Sc$_2$O$_3$ (100)/CsF (100) stack by r2SCAN+rVV10 → separation work 1.25 J m⁻², shortest nearest-neighbor distance across the interface 2.07 angstrom, potential step due to the interface dipole 2.42 eV
CaO (100)/Ca$_2$Ta$_2$O$_7$ (100) stack by r2SCAN+rVV10 → shortest nearest-neighbor distance across the interface 1.93 angstrom, potential step due to the interface dipole -1.25 eV
Ba$_2$PbO$_4$ (001)/BaSnO$_3$ (100) stack by r2SCAN+rVV10 → separation work 2.92 J m⁻², shortest nearest-neighbor distance across the interface 2.05 angstrom, potential step due to the interface dipole -2.06 eV
Cs$_2$HgO$_2$ (001)/Mg$_2$Ge (110) stack, lattice match 3 by r2SCAN+rVV10 → separation work 0.165 J m⁻², shortest nearest-neighbor distance across the interface 4.02 angstrom, potential step due to the interface dipole -0.766 eV
Zn$_3$Al$_2$S$_6$ (10$\bar{2}$) surface (space group C2, no. 5) by r²SCAN → surface energy γ 0.62 J m⁻²
In$_{0.4375}$Ga$_{0.5625}$As/In$_{0.6875}$Al$_{0.125}$Ga$_{0.1875}$As interface, coherently strained to (001)-oriented In$_{0.75}$Al$_{0.25}$As by HSE06 + SOC → conduction-band offset (second layer minus the first layer) 0.0752 eV, valence-band offset (first layer minus the second layer) 0.145 eV, calculated energy gap of the first layer 0.424 eV, calculated energy gap of the second layer 0.644 eV
film of PdAs$_2$ (100) on K$_2$UO$_4$ (001) by r2SCAN+rVV10 with HSE06 band edges (remark: this method failed a lab check: a barrier's change between two metals on one substrate) → Schottky barrier to the conduction band 2.02 eV, Schottky barrier to the valence band 1.26 eV
F-43m InP(100) on Pnnm FeAs2(101) by r2SCAN+rVV10 → separation work 1.97 J m⁻², shortest nearest-neighbor distance across the interface 2.24 angstrom, potential step due to the interface dipole 0.747 eV